Computed values

Task: estimate the DFT (PBEsol) result for In2HgPt3 (space group P4/mmm) (remark: doubtful).
Answer: c lattice constant 11.18 Å

Q: What does hybrid DFT (HSE06) give for Ga4HgAs4S (space group R3m) (biaxial ε_∥ = +1.2%, (10-10) plane)?
A: The c lattice constant is 50.44 Å, the density ρ is 5.666 g/cm3, the average nearest-neighbour interatomic distance is 2.444 Å, the shortest bond length from Hg to its first coordination sphere is 2.573 Å, the longest Hg bond length in the first coordination shell is 2.626 Å and the strain component in the direction normal to (10-10) is -0.745 %.